DFT results

rigid-ion Morse (force field) gives the (110) surface of SnSiO4 [I41/amd] (4.6 Å thick film) a surface energy of 2.10 J/m2.
DFT (PBE) predicts that the (100) surface of Ga3P2As [I-4m2] (5.8 Å film) (remark: doubtful: it includes the strain energy of another functional's geometry) has a surface energy of 0.70 J/m2.
revPBE gives the (110) surface of Mg2PdZn [P4/mmm] (4.5 Å thick film) (remark: doubtful: it includes the strain energy of another functional's geometry) a surface energy of 0.95 J/m2.
r2SCAN meta-GGA gives the (101) surface of Ni2B [I4/mcm] (6.4 Å thick film) a surface energy of 2.50 J/m2.
DFT (PBE) predicts that the (11-20) surface of Al4P2S3 [P-6m2] (7.5 Å film) has a surface energy of 0.83 J/m2.
TPSS predicts that the (100) surface of SrSnN2 [P4/nmm] (6.0 Å thick film) (remark: doubtful: it includes the strain energy of another functional's geometry) has a surface energy of 0.94 J/m2.
DFT (PBE) predicts that the (001) surface of CoCu2 [I4/mmm] (16.5 Å thick film) (remark: doubtful: it includes the strain energy of another functional's geometry) has a surface energy of 1.51 J/m2.
r2SCAN meta-GGA gives the (001) surface of alpha-MgH2 [P42/mnm] (4.5 Å film) a surface energy of 0.89 J/m2.
EAM (force field) gives the (010) surface of NiCu5 [C2/m] (7.2 Å thick film) a surface energy of 1.59 J/m2.
PET-MAD-S 1.6 (machine-learned potential) predicts that the (100) surface of Ba3Ge2 [P43212] (12.5 Å thick film) has a surface energy of 0.61 J/m2.
DFT (PBE) gives the (010) surface of Si2P2O [Cmc21] (9.5 Å thick film) a surface energy of 0.72 J/m2.
DFT (PBEsol) predicts that the (100) surface of Ru2Si [Pnma] (10.5 Å film) has a surface energy of 2.86 J/m2.
SevenNet-l3i5 (machine-learned potential) gives the (010) surface of Ba2CuO3 [Immm] (8.2 Å film) a surface energy of 0.59 J/m2.
bond-order (force field) predicts that the (11-20) surface of CdZnTe2 [R3m] (9.0 Å thick film) has a surface energy of 0.62 J/m2.
AM05 predicts that the (11-20) surface of WMoSb2 [P-6m2] (7.1 Å film) (remark: doubtful: it includes the strain energy of another functional's geometry) has a surface energy of 1.06 J/m2.
PET-OMAD-S (machine-learned potential) gives the (100) surface of YSc2InN4 [I-4m2] (11.5 Å thick film) a surface energy of 1.04 J/m2.
SevenNet-l3i5 (machine-learned potential) predicts that the (001) surface of δ-HfN (9.0 Å thick film) has a surface energy of 1.33 J/m2.
rev-vdW-DF2 predicts that the (001) surface of rock-salt TiN [Fm-3m] (6.4 Å film) (remark: doubtful: it includes the strain energy of another functional's geometry) has a surface energy of 1.66 J/m2.
DFT-LDA predicts that the (100) surface of B3N2P [Imm2] (8.3 Å thick film) has a surface energy of 1.33 J/m2.
DFT (PBEsol) predicts that the (110) surface of zinc-blende CuCl [F-43m] (7.5 Å film) has a surface energy of 0.03 J/m2.
DFT (PBEsol) predicts that the (010) surface of M-YTaO4 [C2/c] (5.5 Å thick film) (remark: doubtful: it includes the strain energy of another functional's geometry) has a surface energy of 1.56 J/m2.
DFT (PBEsol) gives the (11-20) surface of MoN [P63/mmc] (5.7 Å thick film) a surface energy of 2.60 J/m2.
SevenNet-0 (machine-learned potential) gives the (10-10) surface of NiAs-type PtBi [P63/mmc] (11.3 Å film) a surface energy of 0.46 J/m2.
DFT (PBEsol) gives the (10-10) surface of CrFe2 [P-3m1] (3.4 Å film) (remark: doubtful) a surface energy of 3.31 J/m2.
PET-MAD-S 1.6 (machine-learned potential) gives the (010) surface of In2GaAs2Sb [Imm2] (19.3 Å thick film) a surface energy of 0.59 J/m2.
PET-OMat-S (machine-learned potential) gives the (11-20) surface of RuNiGe4 [R-3m] (8.1 Å film) a surface energy of 0.90 J/m2.
DFT-LDA predicts that the (010) surface of InGa4P5 [Cm] (7.8 Å thick film) (remark: doubtful: it includes the strain energy of another functional's geometry) has a surface energy of 0.91 J/m2.
r2SCAN meta-GGA gives the (010) surface of GaAl2P3 [Imm2] (11.6 Å film) (remark: doubtful: it includes the strain energy of another functional's geometry) a surface energy of 1.07 J/m2.
r2SCAN meta-GGA gives the (010) surface of W2Mo [Cmmm] (9.5 Å thick film) (remark: doubtful: it includes the strain energy of another functional's geometry) a surface energy of 3.93 J/m2.
Experiment gives Al (Fm-3m) a mean surface energy of 1.1 J/m² (300 K, approximate). PBE+D3 predicts that the (0001) surface of dhcp Al [P63/mmc] (6.9 Å thick film) has a surface energy of 1.02 J/m2.
PET-OMat-S (machine-learned potential) predicts that the (010) surface of AgInSn [Cm] (4.3 Å thick film) has a surface energy of 0.41 J/m2.
r²SCAN+D3(BJ)-ATM predicts that the (11-20) surface of Zn5S3Se2 [R3m] (3.9 Å thick film) (remark: doubtful: it includes the strain energy of another functional's geometry) has a surface energy of 0.48 J/m2.